First-principles data

the aqueous reaction H2O + SiH2(OSiH3)2 → SiH2(OH)(OSiH3) + SiH3(OH), undissociated molecules at 1 mol/L in pure water, no explicit solvent | DLPNO-CCSD(T)/CBS//B3LYP-D4 plus ωB97M-V/SMD solvation (remark: checked against only a few measurements) | Gibbs energy of reaction at 25 °C: 6.2 kJ/mol
the aqueous reaction H3PO4 + Zr(OH)3(OHf(OH)3) → P(O)(OH)2(OHf(OH)3) + Zr(OH)4, undissociated molecules at 1 mol/L in pure water, no explicit solvent | r2SCAN-D4/SMD//B3LYP-D4 (remark: checked against only a few measurements) | Gibbs energy of reaction at 25 °C: -18.8 kJ/mol
aq. reaction producing H2O + Si(OOH)(OSiH3)3 from H2O2 + Si(OH)(OSiH3)3, undissociated solutes at 1 mol L⁻¹ in pure water, no explicit solvent molecules | PBE0-D3(BJ)/SMD//B3LYP-D4 (remark: checked against only a few measurements) | Gibbs energy of reaction at 25 °C: 27.4 kJ/mol
the aqueous reaction H2O2 + SiCl(SiH3)3 → HCl + Si(OOH)(SiH3)3, undissociated molecules at 1 mol/L in pure water, no explicit solvent | ωB97M-V/SMD//B3LYP-D4 (remark: checked against only a few measurements) | Gibbs energy of reaction at 25 °C: 35.7 kJ/mol | electronic energy of reaction: 38.4 kJ/mol
formation of Hf(OH)4 and Zr(OH)4 from H2O and Zr(OH)3(OHf(OH)3) in an aqueous medium, undissociated solutes at 1 mol L⁻¹ in pure water, no explicit solvent molecules | ωB97M-V/SMD//B3LYP-D4 (remark: checked against only a few measurements) | Gibbs energy of reaction at 25 °C: 3.1 kJ/mol | electronic energy of reaction: 37.7 kJ/mol
reaction between H2O and V(O)(OH)2(OV(O)(OH)2) in water yielding two equivalents of V(O)(OH)3, undissociated solutes at 1 mol L⁻¹ in pure water, no explicit solvent molecules | DLPNO-CCSD(T)/CBS//B3LYP-D4 plus ωB97M-V/SMD solvation (remark: checked against only a few measurements; a large T1 diagnostic) | Gibbs energy of reaction at 25 °C: 17.9 kJ/mol
formation of Sn(OH)3(OOH) and Sn(OH)3(CH3) from H2O2 and Sn(OH)2(CH3)(OSn(OH)3) in an aqueous medium, undissociated solutes at 1 mol L⁻¹ in pure water, no explicit solvent molecules | DLPNO-CCSD(T)/CBS//B3LYP-D4 plus ωB97M-V/SMD solvation (remark: checked against only a few measurements) | Gibbs energy of reaction at 25 °C: 18.4 kJ/mol
the aqueous reaction HF + [Ga(OH)3(NH2)]⁻ → NH3 + [GaF(OH)3]⁻, undissociated molecules at 1 mol/L in pure water, no explicit solvent | ωB97M-V/SMD//B3LYP-D4 (remark: checked against only a few measurements; the continuum hydrates HF too weakly; continuum solvation is poor at so high a charge) | Gibbs energy of reaction at 25 °C: -102.2 kJ/mol | electronic energy of reaction: -101.3 kJ/mol
the aqueous reaction HF + H8N4Si2 (SMILES N[Si]1(N)N[SiH2]N1) → SiF(NH2)2(NHSiH2NH2), undissociated molecules at 1 mol/L in pure water, no explicit solvent | LC-ωPBE-D3(BJ)/SMD//B3LYP-D4 (remark: checked against only a few measurements; the continuum hydrates HF too weakly) | Gibbs energy of reaction at 25 °C: -127.0 kJ/mol
the aqueous reaction HF + Si(OH)3(OP(O)(OH)2) → H3PO4 + SiF(OH)3, undissociated molecules at 1 mol/L in pure water, no explicit solvent | ωB97M-V/SMD//B3LYP-D4 (remark: checked against only a few measurements; the continuum hydrates HF too weakly) | Gibbs energy of reaction at 25 °C: -41.6 kJ/mol | electronic energy of reaction: -28.7 kJ/mol
aq. reaction producing CH3Cl + Si(OH)4 from H2O + Si(OH)3(CH2Cl), undissociated solutes at 1 mol L⁻¹ in pure water, no explicit solvent molecules | DLPNO-CCSD(T)/CBS//B3LYP-D4 plus ωB97M-V/SMD solvation (remark: checked against only a few measurements) | Gibbs energy of reaction at 25 °C: -112.6 kJ/mol
aqueous reaction H2O2 + [Si(OH)3(OAl(OH)3)]⁻ → [Al(OH)3(OOH)]⁻ + Si(OH)4, undissociated solutes at 1 mol L⁻¹ in pure water, no explicit solvent molecules | ωB97M-V/C-PCM//B3LYP-D4 (remark: checked against only a few measurements) | Gibbs energy of reaction at 25 °C: 34.4 kJ/mol